First-principles data

At the r2SCAN level, the (100) surface of MgGaAlSe4 (space group I-4) shows a specific surface energy of 0.5 J/m^2.

At the HSE06 level, trigonal BaGeO6Te (space group P312) shows a calculated minimum direct energy gap of 5.29 eV, a calculated E_gap with SO coupling of 5.13 eV, a calculated density of 5.47 g/cc and an energy above the convex hull of competing phases of -60 meV atom⁻¹.